Computed values

compound	space group	functional	remark	B/G	P-wave velocity V_P [km/s]	sound velocity v_T (shear mode) [km/s]	mean sound velocity v_m [km/s]	θ_D [K]	κ_min [W/m·K]
Rh₂SrB₂	I4/mmm, tetragonal	DFT (r2SCAN)	metallic, and in good metals electrons carry most of the heat	1.54	5.36	3.16	3.50	414	1.0